Simulation summary

* diffusion of the pair of substitutional Cl and a vacancy on Si sites along the coincidence interface of tetragonal MoSi2(110) with β-Si3N4(0001), matched at 3:1 surface cells, rotated by 29.9°, Si3N4 strained by 3.1% and 2.8%: PBEsol (remark: the same calculation in r2SCAN missed its lab check; an idealized interface) activation energy for migration along [$\bar{1}$11] 2.91 eV, E$_{m}$ in the plane, perpendicular to [$\bar{1}$11] 2.91 eV, lowest activation energy for migration along the boundary minus that in the bulk 1.50 eV, migration barrier in the easiest direction minus the bulk's, plus the segregation energy -0.56 eV
* diffusion of the interstitial F along the Σ5 (310)[001] symmetric tilt grain boundary in L12 Al3Sc: r2SCAN (remark: not checked against measurements; may depend on the cell's width) activation energy for migration along [001] 0.83 eV, lowest activation energy for migration along the boundary minus that in the bulk 0.24 eV, migration barrier in the easiest direction minus the bulk's, plus the segregation energy -1.21 eV
* tantalum nitride in No. 189, $\mathrm{Be_{i}}$ diffusion: r2SCAN (remark: not checked against measurements) E$_{m}$ along [001] 1.06 eV, barrier to long-range 3D migration 2.28 eV
* Au in Fm-3m, Co migration by the vacancy mechanism, on Au's site, paired with a vacancy of Au: optB86b-vdW on r²SCAN geometries (remark: not checked against measurements) barrier to long-range 3D migration 0.79 eV, highest transition-state energy among the impurity hops, referenced to the ground-state impurity–vacancy complex 0.79 eV, vacancy–solute binding energy, positive for attraction 0.04 eV
* Ti$_{2}$CN in No. 141, vacancy-mediated Be diffusion, ordered compound, not a random alloy, X_Ti–V_Ti pair (X = migrating atom): r2SCAN (remark: not checked against measurements; activation energies built on it missed their lab check) barrier to long-range 3D migration 3.47 eV, highest transition-state energy among the impurity hops, referenced to the ground-state impurity–vacancy complex 3.47 eV
* Ta$_{2}$AlC in No. 194, interstitial vanadium diffusion: RPBE on r²SCAN geometries (remark: not checked against measurements) in-plane migration barrier, (001) plane 0.87 eV, E$_{m}$ (3D), upper bound 5.51 eV, highest saddle-point energy along the V diffusion path relative to bulk V 3.33 eV